DFT results

Crystal	Method	Remark	Result
pentamolybdenum trisilicide/silicon(111) Schottky contact, with interfacial Ag	r2SCAN with HSE06 band edges	this method failed its lab check	electron barrier 0.56 eV; hole barrier 0.56 eV
Er3Si5/gallium nitride (000-1) Schottky contact	r2SCAN with HSE06 band edges	this method failed its lab check; 4f levels left out	electron barrier 0.09 eV; hole barrier 3.06 eV
rhombohedral boron(10-11) contacted by cubic MgAu(110)	r2SCAN+rVV10 with HSE06 band edges	this method failed a lab check: a barrier's change between two metals on one substrate	electron barrier 1.68 eV; hole barrier 0.38 eV
ScIn3/AlGaN2(000-1) Schottky contact	r2SCAN with HSE06 band edges	this method failed its lab check	electron barrier 1.39 eV; hole barrier 2.79 eV
MgIn on ZnO(10-10)	r2SCAN with HSE06 band edges	this method failed its lab check	electron barrier -0.08 eV; hole barrier 2.58 eV
orthorhombic copper antimony disulfide (001) contacted by cubic neodymium monotelluride (100)	r2SCAN+rVV10 with HSE06 band edges	this method failed a lab check: a barrier's change between two metals on one substrate; 4f levels left out	electron barrier 0.82 eV; hole barrier 0.82 eV
iron(110)/calcium oxide (001) interface	r2SCAN+rVV10 with HSE06 band edges	-	electron barrier 1.86 eV
1L gallium(II) sulfide on an arsenic(01-12) electrode	r2SCAN+rVV10 with HSE06 band edges	this method failed a lab check: a barrier's change between two contacts, against spectra	electron barrier 0.911 eV; hole barrier 2.363 eV
cubic ruthenium monosilicide (100) contacted by hexagonal molybdenum phosphide (10-10)	r2SCAN+rVV10 with HSE06 band edges	this method failed a lab check: a barrier's change between two metals on one substrate	electron barrier 0.40 eV; hole barrier 0.30 eV
tetragonal silver zinc tin sulfide (103) contacted by tetragonal Nb3B2(110)	r2SCAN+rVV10 with HSE06 band edges	this method failed a lab check: a barrier's change between two metals on one substrate	electron barrier 0.76 eV; hole barrier 0.56 eV
trinickel silicide/silicon(001) Schottky contact, with interfacial Ir	r2SCAN with HSE06 band edges	this method failed its lab check	electron barrier 0.61 eV; hole barrier 0.51 eV
Tl on Ga2AsP(110)	r2SCAN with HSE06 band edges	this method failed a lab check: a barrier's change between two contacts on one III–V crystal; this method failed a lab check: a barrier's change between two nitrides or other such compounds on Si or Ge	electron barrier 1.17 eV; hole barrier 0.64 eV